## monoclinic NbAlO<sub>4</sub> (space group C2/m, monoclinic), O interstitial, in the growth that favours it most
r2SCAN with HSE06 band edges results
remark: further charges may be stable
formation energy in the +2 charge state with the Fermi level at the valence band maximum: 0.10 eV

## GeAt4O12 (space group P-1), At on Ge's site, in equilibrium with the phases into which the crystal would decompose
r2SCAN with HSE06 band edges results
remark: further charges may be stable
formation energy in the +1 charge state with the Fermi level at the valence band maximum: -1.18 eV

## Y2Mo4O15 (space group P21/c), Gd on Y's site, in the growth that favours it most
r2SCAN with HSE06 band edges results
formation energy in the 0 charge state with the Fermi level at the valence band maximum: 0.07 eV

## Ruddlesden-Popper HfSr<sub>2</sub>O<sub>4</sub> (space group I4/mmm, tetragonal), Al atom occupying a Hf lattice site, in the growth that favours it most
r2SCAN with HSE06 band edges results
remark: further charges may be stable; The perfect crystal gains by a distortion that a defect or a carrier set off in another calculation, so it is probably unstable at 0 K, and these numbers are for the undistorted form
formation energy in the 0 charge state with the Fermi level at the valence band maximum: 0.76 eV
formation energy in the -1 charge state with the Fermi level at the valence band maximum: 1.96 eV

## CdCa<sub>9</sub>O<sub>10</sub> (space group C2/m, monoclinic), Co atom occupying a Cd lattice site, in the growth that favours it most
r2SCAN with HSE06 band edges results
remark: further charges may be stable
formation energy in the 0 charge state with the Fermi level at the valence band maximum: 0.89 eV

## Au<sub>2</sub>Se<sub>3</sub>O<sub>10</sub> (space group Cmc2<sub>1</sub>, orthorhombic), K atom occupying an Au lattice site, in equilibrium with the phases into which the crystal would decompose
r2SCAN+rVV10 with HSE06 band edges results
remark: further charges may be stable
formation energy in the +1 charge state with the Fermi level at the valence band maximum: 3.36 eV
formation energy in the -1 charge state with the Fermi level at the valence band maximum: 5.42 eV
formation energy in the -2 charge state with the Fermi level at the valence band maximum: 7.30 eV

## ZnCdMg<sub>6</sub>O<sub>8</sub> (space group P4/mmm, tetragonal), vanadium atom occupying a Mg lattice site, site 1b at 0 0 0.5, in the growth that favours it most
r2SCAN with HSE06 band edges results
formation energy in the +3 charge state with the Fermi level at the valence band maximum: -0.83 eV
formation energy in the +2 charge state with the Fermi level at the valence band maximum: -1.05 eV
formation energy in the +1 charge state with the Fermi level at the valence band maximum: -0.47 eV
formation energy in the 0 charge state with the Fermi level at the valence band maximum: 1.42 eV

## NdSF (space group P4/nmm), Gd on Nd's site, in the growth that favours it most
r2SCAN with HSE06 band edges results
formation energy in the +1 charge state with the Fermi level at the valence band maximum: -0.01 eV
formation energy in the 0 charge state with the Fermi level at the valence band maximum: 0.05 eV

## Sr2NF (space group Fd-3m), O on F's site, in the growth that favours it most
r2SCAN with HSE06 band edges results
remark: further charges may be stable
formation energy in the 0 charge state with the Fermi level at the valence band maximum: 1.01 eV
formation energy in the -1 charge state with the Fermi level at the valence band maximum: 1.76 eV

## V<sub>2</sub>SrO<sub>6</sub> (space group C2/m, monoclinic), W atom occupying a vanadium lattice site, in the growth that favours it most
r2SCAN with HSE06 band edges results
remark: further charges may be stable; The perfect crystal gains by a distortion that a defect or a carrier set off in another calculation, so it is probably unstable at 0 K, and these numbers are for the undistorted form
formation energy in the 0 charge state with the Fermi level at the valence band maximum: 0.39 eV

## Sn<sub>3</sub>GeO<sub>8</sub> (space group Immm, orthorhombic), Sb atom occupying a Sn lattice site, site 2a at 0 0 0, in the growth that favours it most
r2SCAN with HSE06 band edges results
remark: further charges may be stable
formation energy in the 0 charge state with the Fermi level at the valence band maximum: 0.14 eV

## m-ZrO<sub>2</sub>, Nb atom occupying a Zr lattice site, in the growth that favours it most
r2SCAN with HSE06 band edges results
formation energy in the +1 charge state with the Fermi level at the valence band maximum: -3.47 eV
formation energy in the 0 charge state with the Fermi level at the valence band maximum: 0.45 eV
formation energy in the -1 charge state with the Fermi level at the valence band maximum: 4.86 eV

## Ag2Zn3F8 (space group C2/m), interstitial Zn, in the growth that favours it most
r2SCAN with HSE06 band edges results
remark: further charges may be stable
formation energy in the +2 charge state with the Fermi level at the valence band maximum: -1.77 eV

## γ-WO<sub>3</sub>, Cl atom occupying an O lattice site, site 4e at 0.22 0.04 0.51, in the growth that favours it most
r2SCAN with HSE06 band edges results
remark: further charges may be stable
formation energy in the 0 charge state with the Fermi level at the valence band maximum: 1.25 eV

## LiNbO3-type TiZnO<sub>3</sub>, Al atom occupying a Zn lattice site, in the growth that favours it most
r2SCAN with HSE06 band edges results
remark: further charges may be stable
formation energy in the 0 charge state with the Fermi level at the valence band maximum: 0.97 eV

## MgBaO<sub>2</sub> (space group P4/nmm, tetragonal), Ba antisite on the Mg site, in the growth that favours it most
r2SCAN with HSE06 band edges results
formation energy in the 0 charge state with the Fermi level at the valence band maximum: 2.30 eV